A surface Mo atom (bonded to 10 Mo, and to O of the adsorbate; 0.1 Å above the adsorbate-free surface's top heavy atom; one of 2 alike) beside intact adsorbed Cr(CO)6 on uncovered (110) face of molybdenum (adsorption density 0.89 nm⁻²) was studied in RPBE ΔSCF on r²SCAN+rVV10 geometries (remark: its lab check passed, but had no case like this), where its Mo 3d5/2 binding energy (referenced to the Fermi level, calibrated to one measured line) equals 227.83 eV and its Mo 3d5/2 binding energy shift relative to the substrate peak equals -0.07 eV.

Within LDA + Landauer transport, Co-for-Al substitution at the Σ11 (113)[1-10] STGB of L1₂-ordered Al3Sc (GB solute coverage = 0.9 atoms nm⁻²) (remark: the same calculation in r2SCAN missed its lab check on pure metals' clean boundaries; the solute hardly binds there; the solute's site lies off the boundary plane; what a magnetic solute adds depends strongly on the functional; the functionals differ on the solute's moment; may not be converged; its magnetic state is unsure) is found to have a solute contribution to the specific grain boundary resistance of 0.12 fΩ m², a specific resistance of 1.83 fΩ m², a mean reflection coefficient for electrons of 51.2 % and a G/A (Landauer) of 0.2796 ×10¹⁵ S/m².

anatase TiO2:V,Li (3 V and 1 Li at Ti sites, 16-formula-unit cell) (most stable arrangement identified, P1 cell fully relaxed at 0 GPa, ideal anatase axis convention with a ≤ b) was studied in PBEsol (remark: not checked against measurements), where its unit cell parameter a equals 3.762 Å, its b equals 3.783 Å, its lattice parameter c equals 9.436 Å, its cell volume per formula unit equals 33.58 Å^3 and its largest cell-angle deviation Δθ_max from 90° equals 0.5 °.

Interstitial iron (Fe_i) in palladium silicide (Pd2Si) (P-62m) was studied in RPBE on r²SCAN geometries (remark: not checked against measurements), where its solution energy of Fe relative to bulk Fe equals 0.78 eV.